Calculated properties

r2SCAN+rVV10 gives CoCp2 adsorbed on β-Si3N4(0001) with 6.0 OH and 6.0 NH per nm² (undissociated, 0.67 molecules/nm²) (remark: the surface is metastable, as it has a lower form) a closest nonbonded contact between adsorbate C and surface H of 2.10 Å, a largest Co-C bond length change, adsorbed minus free molecule of -0.056 Å and a maximum change in C–C bond length upon adsorption of 0.026 Å.